Simulation summary

## F at the Σ5 (210)[001] symmetric tilt grain boundary in fcc Au, one solute atom per 0.76 nm²
r2SCAN results
remark: this method missed its lab check
energy change on moving the solute from a substitutional site in bulk Au to the most stable segregation site: -0.34 eV